Computed values

[HISS+SOC] SnTeS₄, neutral vacant tin site in a sheet, 36 atoms/cell (remark: doubtful): EA = 6.01 eV
[GGA-PBEsol] BaCaPb (space group P4/nmm), (001) surface, 8.4 Å film: EA = 1.87 eV
[r²SCAN] hcp Fe, substitutional cobalt, substituted fraction x = 1/36: lattice parameter a = 2.521 Å, cell length c = 4.388 Å, relative change in volume per atom = 22.47 %
[SevenNet-l3i5 (machine-learned potential)] rhombohedral GaF₃, neutral hydrogen in an interstitial position, 32-atom cell, F-rich growth conditions: defect formation energy = 1.34 eV